According to DFT (LDA), a rutile TiO2 supercell (8 formula units) containing 1 oxygen vacancy and 2 Al substituting for Ti (lowest arrangement found, (100) film clamped to the lattice of RuO2, space group Cm, the ideal rutile cell's axes) (remark: the same calculation in r2SCAN+rVV10 missed its lab check; functionals give different space groups; the cell is polar, so this may be a frozen ferroelectric's response; r2SCAN+rVV10 missed a lab check of how strain shifts anatase's soft mode; undoped rutile TiO2 comes out much too soft) has a soft-mode frequency along a of 251 cm-1, a soft-mode frequency along b of 167 cm-1, a soft-mode frequency along c of 129 cm-1, a soft-mode share of the ionic permittivity along a of 0.17, a soft-mode share of the ionic permittivity along b of 0.10 and a soft-mode share of the ionic permittivity along c of 0.34. At the DFT-PBEsol level, the 12-formula-unit anatase TiO2 cell containing 4 Al_Ti and 2 oxygen vacancies (V_O) (lowest arrangement found, stress-free, space group C2/c, the ideal anatase cell's axes a ≤ b) (remark: the same calculation in r2SCAN+rVV10 missed its lab check) shows a soft-mode frequency along a of 200 cm-1, a soft-mode frequency along b of 130 cm-1, a soft-mode frequency along c of 346 cm-1, a soft-mode share of the ionic permittivity along a of 0.22, a soft-mode share of the ionic permittivity along b of 0.10 and a soft-mode share of the ionic permittivity along c of 0.11. At the DFT-PBEsol level, anatase (TiO2)_8 containing 4 substitutional Te at Ti positions (one quasi-random cell, stress-free, space group P1, the ideal anatase cell's axes a ≤ b) (remark: the same calculation in r2SCAN+rVV10 missed its lab check; the anatase cell is partly reconstructed; functionals give different forms of the anatase cell; the cell is polar, so this may be a frozen ferroelectric's response) shows a soft-mode frequency along a of 71 cm-1, a soft-mode frequency along b of 103 cm-1, a soft-mode frequency along c of 65 cm-1, a soft-mode share of the ionic permittivity along a of 0.14, a soft-mode share of the ionic permittivity along b of 0.16 and a soft-mode share of the ionic permittivity along c of 0.17. At the r²SCAN+rVV10 level, perovskite-phase SrHfO3 with 1 strontium substituted for hafnium and 1 oxygen vacancy for every 8 formula units (lowest arrangement found, stress-free, space group P1, pseudocubic axes a ≤ b ≤ c) (remark: this method missed its lab check) shows a soft-mode frequency along a of 66 cm-1, a soft-mode frequency along b of 53 cm-1, a soft-mode frequency along c of 72 cm-1, a soft-mode share of the ionic permittivity along a of 0.12, a soft-mode share of the ionic permittivity along b of 0.10 and a soft-mode share of the ionic permittivity along c of 0.11. At the r²SCAN+rVV10 level, a (110)-oriented rock-salt MgO/CaO superlattice (2 and 2 cation planes in turn, stress-free, space group Pmmn, pseudocubic axes a ≤ b) (remark: this method missed its lab check) shows a soft-mode frequency along a of 270 cm-1, a soft-mode frequency along b of 270 cm-1, a soft-mode frequency along c of 113 cm-1, a soft-mode share of the ionic permittivity along a of 0.34, a soft-mode share of the ionic permittivity along b of 0.34 and a soft-mode share of the ionic permittivity along c of 0.94. According to DFT-PBEsol, a rutile TiO2 supercell (8 formula units) containing 1 oxygen vacancy and 1 Mg substituting for Ti (lowest arrangement found, stress-free, space group Cm, the ideal rutile cell's axes a ≤ b) (remark: the same calculation in r2SCAN+rVV10 missed its lab check; the cell is polar, so this may be a frozen ferroelectric's response; undoped rutile TiO2 comes out much too soft) has a soft-mode frequency along a of 33 cm-1, a soft-mode frequency along b of 33 cm-1, a soft-mode frequency along c of 88 cm-1, a soft-mode share of the ionic permittivity along a of 0.21, a soft-mode share of the ionic permittivity along b of 0.21 and a soft-mode share of the ionic permittivity along c of 0.29. At the DFT (LDA) level, TiO2 in the rutile structure ((101) film strained 25% of the way to the lattice of RhO2, space group P21/c, the ideal rutile cell's axes) (remark: the same calculation in r2SCAN+rVV10 missed its lab check; r2SCAN+rVV10 missed a lab check of how strain shifts anatase's soft mode; undoped rutile TiO2 comes out much too soft) shows a soft-mode frequency along a of 128 cm-1, a soft-mode frequency along b of 138 cm-1, a soft-mode frequency along c of 128 cm-1, a soft-mode share of the ionic permittivity along a of 0.48, a soft-mode share of the ionic permittivity along b of 0.96 and a soft-mode share of the ionic permittivity along c of 0.57. According to DFT-PBEsol, Mg-doped anatase TiO2 with 1 Mg substituting for Ti and 1 oxygen vacancy per 12 formula units (lowest arrangement found, stress-free, space group P1, the ideal anatase cell's axes a ≤ b) (remark: the same calculation in r2SCAN+rVV10 missed its lab check) has a soft-mode frequency along a of 271 cm-1, a soft-mode frequency along b of 109 cm-1, a soft-mode frequency along c of 326 cm-1, a soft-mode share of the ionic permittivity along a of 0.31, a soft-mode share of the ionic permittivity along b of 0.17 and a soft-mode share of the ionic permittivity along c of 0.17. At the DFT (LDA) level, a (110) superlattice of rutile TiO2 and GeO2 (2 and 1 cation planes in turn, stress-free, space group Cmmm, the ideal rutile cell's axes a ≤ b) (remark: the same calculation in r2SCAN+rVV10 missed its lab check; undoped rutile TiO2 comes out much too soft) shows a soft-mode frequency along a of 90 cm-1, a soft-mode frequency along b of 90 cm-1, a soft-mode frequency along c of 84 cm-1, a soft-mode share of the ionic permittivity along a of 0.13, a soft-mode share of the ionic permittivity along b of 0.13 and a soft-mode share of the ionic permittivity along c of 0.57. At the DFT (LDA) level, (Al, Ta) co-doped SrTiO3 perovskite (1 Al and 1 Ta on Ti sites per 8 f.u.) (lowest arrangement found, stress-free, space group Pm, pseudocubic axes a ≤ b ≤ c) (remark: the same calculation in r2SCAN+rVV10 missed its lab check; the cell is polar, so this may be a frozen ferroelectric's response; omits the quantum motion that keeps real SrTiO3 non-polar) shows a soft-mode frequency along a of 84 cm-1, a soft-mode frequency along b of 84 cm-1, a soft-mode frequency along c of 100 cm-1, a soft-mode share of the ionic permittivity along a of 0.25, a soft-mode share of the ionic permittivity along b of 0.46 and a soft-mode share of the ionic permittivity along c of 0.70. According to DFT-PBEsol, the Ruddlesden-Popper form of Sr2HfO4 ((001) film at +2% biaxial strain, space group P42/ncm, the ideal Ruddlesden-Popper cell's axes a ≤ b) (remark: the same calculation in r2SCAN+rVV10 missed its lab check; r2SCAN+rVV10 missed a lab check of how strain shifts anatase's soft mode) has a soft-mode frequency along a of 162 cm-1, a soft-mode frequency along b of 162 cm-1, a soft-mode frequency along c of 152 cm-1, a soft-mode share of the ionic permittivity along a of 0.38, a soft-mode share of the ionic permittivity along b of 0.38 and a soft-mode share of the ionic permittivity along c of 0.27. At the r²SCAN+rVV10 level, rutile TiO2 ((111) film at +1% biaxial strain, space group C2/c, the ideal rutile cell's axes a ≤ b) (remark: this method missed its lab check; its symmetry isn't settled; r2SCAN+rVV10 missed a lab check of how strain shifts anatase's soft mode; undoped rutile TiO2 comes out much too soft) shows a soft-mode frequency along a of 82 cm-1, a soft-mode frequency along b of 82 cm-1, a soft-mode frequency along c of 82 cm-1, a soft-mode share of the ionic permittivity along a of 0.35, a soft-mode share of the ionic permittivity along b of 0.35 and a soft-mode share of the ionic permittivity along c of 0.76. According to DFT-PBEsol, perovskite-structured SrSnO3 ((111) film at 0% biaxial strain, space group Pnma, pseudocubic axes a ≤ b ≤ c) (remark: the same calculation in r2SCAN+rVV10 missed its lab check; r2SCAN+rVV10 missed a lab check of how strain shifts anatase's soft mode) has a soft-mode frequency along a of 119 cm-1, a soft-mode frequency along b of 150 cm-1, a soft-mode frequency along c of 150 cm-1, a soft-mode share of the ionic permittivity along a of 0.12, a soft-mode share of the ionic permittivity along b of 0.12 and a soft-mode share of the ionic permittivity along c of 0.12. According to r²SCAN+rVV10, perovskite-structured PbTiO3 ((001) film at -3% biaxial strain, space group P4mm, pseudocubic axes a ≤ b) (remark: this method missed its lab check; functionals give different forms of the perovskite cell; the cell is polar, so this may be a frozen ferroelectric's response; r2SCAN+rVV10 missed a lab check of how strain shifts anatase's soft mode) has a soft-mode frequency along a of 96 cm-1, a soft-mode frequency along b of 96 cm-1, a soft-mode frequency along c of 158 cm-1, a soft-mode share of the ionic permittivity along a of 0.56, a soft-mode share of the ionic permittivity along b of 0.56 and a soft-mode share of the ionic permittivity along c of 0.60. At the DFT-PBEsol level, perovskite-structured SrTiO3 ((111) film clamped to the lattice of SrIrO3, space group Cc, pseudocubic axes a ≤ b ≤ c) (remark: the same calculation in r2SCAN+rVV10 missed its lab check; functionals disagree on how polar it is; the cell is polar, so this may be a frozen ferroelectric's response; its symmetry isn't settled; r2SCAN+rVV10 missed a lab check of how strain shifts anatase's soft mode; omits the quantum motion that keeps real SrTiO3 non-polar) shows a soft-mode frequency along a of 31 cm-1, a soft-mode frequency along b of 27 cm-1, a soft-mode frequency along c of 27 cm-1, a soft-mode share of the ionic permittivity along a of 0.23, a soft-mode share of the ionic permittivity along b of 0.49 and a soft-mode share of the ionic permittivity along c of 0.49. According to r²SCAN+rVV10, a rutile TiO2 supercell (8 formula units) with 7 Sn substituting for Ti (one quasi-random cell, stress-free, space group Immm, the ideal rutile cell's axes a ≤ b) (remark: this method missed its lab check; undoped rutile TiO2 comes out much too soft) has a soft-mode frequency along a of 237 cm-1, a soft-mode frequency along b of 237 cm-1, a soft-mode frequency along c of 407 cm-1, a soft-mode share of the ionic permittivity along a of 0.29, a soft-mode share of the ionic permittivity along b of 0.29 and a soft-mode share of the ionic permittivity along c of 0.81. At the r²SCAN+rVV10 level, perovskite-phase SrHfO3 with 1 scandium substituted for hafnium and 1 hydrogen interstitial for every 8 formula units (lowest arrangement found, stress-free, space group P1, pseudocubic axes a ≤ b ≤ c) (remark: this method missed its lab check) shows a soft-mode frequency along a of 225 cm-1, a soft-mode frequency along b of 243 cm-1, a soft-mode frequency along c of 131 cm-1, a soft-mode share of the ionic permittivity along a of 0.17, a soft-mode share of the ionic permittivity along b of 0.12 and a soft-mode share of the ionic permittivity along c of 0.10. At the DFT (LDA) level, perovskite SrTiO3 ((110) film clamped to the lattice of SrVO3, space group Imma, pseudocubic axes a ≤ b) (remark: the same calculation in r2SCAN+rVV10 missed its lab check; functionals disagree on whether it's polar; r2SCAN+rVV10 missed a lab check of how strain shifts anatase's soft mode; omits the quantum motion that keeps real SrTiO3 non-polar) shows a soft-mode frequency along a of 77 cm-1, a soft-mode frequency along b of 77 cm-1, a soft-mode frequency along c of 154 cm-1, a soft-mode share of the ionic permittivity along a of 0.13, a soft-mode share of the ionic permittivity along b of 0.86 and a soft-mode share of the ionic permittivity along c of 0.76. At the r²SCAN+rVV10 level, Be-substituted rocksalt MgO (4 Be_Mg per 16-f.u. cell) (one quasi-random cell, (001) film at 0% biaxial strain, space group P1, pseudocubic axes a ≤ b) (remark: this method missed its lab check; r2SCAN+rVV10 missed a lab check of how strain shifts anatase's soft mode) shows a soft-mode frequency along a of 393 cm-1, a soft-mode frequency along b of 393 cm-1, a soft-mode frequency along c of 400 cm-1, a soft-mode share of the ionic permittivity along a of 0.14, a soft-mode share of the ionic permittivity along b of 0.09 and a soft-mode share of the ionic permittivity along c of 0.07. At the r²SCAN+rVV10 level, perovskite LaInO3 (stress-free, space group Pnma, pseudocubic axes a ≤ b ≤ c) (remark: this method missed its lab check) shows a soft-mode frequency along a of 111 cm-1, a soft-mode frequency along b of 141 cm-1, a soft-mode frequency along c of 141 cm-1, a soft-mode share of the ionic permittivity along a of 0.26, a soft-mode share of the ionic permittivity along b of 0.21 and a soft-mode share of the ionic permittivity along c of 0.21. According to r²SCAN+rVV10, TiO2 in the rutile structure ((100) film strained 50% of the way to the lattice of WO2, space group Pnnm, the ideal rutile cell's axes) (remark: this method missed its lab check; its symmetry isn't settled; r2SCAN+rVV10 missed a lab check of how strain shifts anatase's soft mode; undoped rutile TiO2 comes out much too soft) has a soft-mode frequency along a of 130 cm-1, a soft-mode frequency along b of 103 cm-1, a soft-mode frequency along c of 149 cm-1, a soft-mode share of the ionic permittivity along a of 0.98, a soft-mode share of the ionic permittivity along b of 0.99 and a soft-mode share of the ionic permittivity along c of 1. At the DFT-PBEsol level, perovskite-structured BaZrO3 ((001) film at -2% biaxial strain, space group I4/mcm, pseudocubic axes a ≤ b) (remark: the same calculation in r2SCAN+rVV10 missed its lab check; r2SCAN+rVV10 missed a lab check of how strain shifts anatase's soft mode) shows a soft-mode frequency along a of 128 cm-1, a soft-mode frequency along b of 128 cm-1, a soft-mode frequency along c of 135 cm-1, a soft-mode share of the ionic permittivity along a of 0.36, a soft-mode share of the ionic permittivity along b of 0.36 and a soft-mode share of the ionic permittivity along c of 0.59. At the DFT-PBEsol level, a rutile TiO2 supercell (8 formula units) containing 1 oxygen vacancy and 2 Y substituting for Ti (lowest arrangement found, (101) film clamped to the lattice of RuO2, space group P1, the ideal rutile cell's axes) (remark: the same calculation in r2SCAN+rVV10 missed its lab check; the rutile cell is partly reconstructed; the cell is polar, so this may be a frozen ferroelectric's response; r2SCAN+rVV10 missed a lab check of how strain shifts anatase's soft mode; undoped rutile TiO2 comes out much too soft) shows a soft-mode frequency along a of 85 cm-1, a soft-mode frequency along b of 85 cm-1, a soft-mode frequency along c of 85 cm-1, a soft-mode share of the ionic permittivity along a of 0.12, a soft-mode share of the ionic permittivity along b of 0.17 and a soft-mode share of the ionic permittivity along c of 0.41. According to DFT (LDA), a coherent rutile TiO2/GeO2 multilayer with periodic (100) stacking (1 and 3 cation planes in turn, stress-free, space group P2/m, the ideal rutile cell's axes) (remark: the same calculation in r2SCAN+rVV10 missed its lab check; undoped rutile TiO2 comes out much too soft) has a soft-mode frequency along a of 283 cm-1, a soft-mode frequency along b of 260 cm-1, a soft-mode frequency along c of 112 cm-1, a soft-mode share of the ionic permittivity along a of 0.50, a soft-mode share of the ionic permittivity along b of 0.27 and a soft-mode share of the ionic permittivity along c of 0.63.